wurtzite AlN (space group P63mc), Hf on Al's site next to a vacancy of N, charge -1, spin 1/2, about C1 symmetry, nucleus: Al with 3 N at 1.93 to 1.95 Å, 2.83 Å from the atom with the most spin; DD-PBE0 on HSE06 geometries; quadrupole coupling eQVzz/h of ²⁷Al: -5.19 MHz; net spin on the atom (in its Voronoi cell): 0.164 electrons